{"formula": "ordered Ba0.5Sr0.5Al2O4", "sg": "#1", "xc": "SevenNet-0+D3(BJ) (machine-learned potential)", "remark": "doubtful: the cell and its end members may not have kept one structure", "energy of mixing from SrAl2O4 and BaAl2O4 in the C2 structure [meV/atom]": 6.221}